PET-OMAD-S (machine-learned potential) run on YScCTe [P63mc, No. 186], constrained to the YScCSe lattice finished: elastic constant C44 = 117.3 GPa, Poisson's ratio (Hill average) = 0.247, longitudinal speed of sound in a polycrystal = 6.302 km/s, transverse speed of sound in a polycrystal = 3.653 km/s, elastic Debye temperature = 462.8 K